First-principles data

formula & space group & case & theory & remark & result \\
\hline
CH3-functionalized a-SiO2 with 4.1 Si-CH3 sites per nm² & - & O atom (in CO2; bonded to C, and to Si of the surface) of reacted CO2 (turned into C2H3O2 (with CH3 from the slab, on Si)), surface coverage 0.69 nm⁻² & HSE06 ΔSCF on r²SCAN+rVV10 geometries & not checked against measurements; one small patch, and a learned potential made the glass; other products may be lower & O 1s CLS vs. C-bonded O in gas-phase CO2 -3.51 eV \\
a-InGaZnO4 at a low density of 5.24 g/cm³ & - & In atom (with a share of the trapped electrons; neighbours O at 2.08, 2.16 and 2.22 Å; nearest metal In at 2.86 Å; 2.65 Å from the defect) at interstitial H (charge -1; as a hydroxyl; nearest metals Zn at 2.4 Å, In at 2.6 Å, In at 3.0 Å, Ga at 3.2 Å and Ga at 3.2 Å) & r2SCAN meta-GGA & such values missed their lab check, which had only other elements; a learned potential made the glass; metals trap two of the electrons, and in HSE06 such forms are almost never as stable as charge +1; includes a lasting rearrangement of the glass & quadrupole coupling constant C_Q of ¹¹⁵In -371 MHz; η (EFG) 0.56 \\
lone Ru adatom on a double pseudomorphic Ag layer supported on Ru(0001) & - & - & r²SCAN+rVV10 & not checked against measurements; the adatom is metastable, as it's lower once it enters or rearranges the surface; the added element's arrangement is assumed & minimum activation energy for surface diffusion by hopping 0.038 eV; exchange diffusion barrier with a surface atom 0.626 eV \\
the gas-phase dissociation Sn(iPr)(NMe2)2⁻ → Sn(iPr)(NMe2) + NMe2⁻ & - & - & ωB97M-V//ωB97X-D3(BJ) & not checked against measurements & reaction energy for dissociation at 0 K 2.66 eV \\
monoclinic HfO2 & P21/c & interstitial O next to interstitial O, charge -2 & r2SCAN meta-GGA & such values missed their lab check, which had only other elements; the frozen core may make Hf's shifts 10 to 20% too large & initial-state chemical shift of the hafnium 4f binding energy, referenced to the perfect host, for the atom with the 3rd highest value among 3 distinct kinds located 2.3 Å from the centre of the defect -0.58 eV; initial-state Hf 4f core-level binding energy shift relative to the pristine crystal for an atom 2.3 Å from the defect center (2nd highest value among 3 inequivalent site types at that distance) -0.40 eV; hafnium 4f initial-state core-level shift (CLS) in binding energy with respect to the pristine crystal, for the one atom with the highest value among 3 inequivalent types 2.3 Å from the center of the defect -0.22 eV; initial-state Hf 4f core-level binding energy shift relative to the pristine crystal for an atom 2.8 Å from the defect center -0.16 eV \\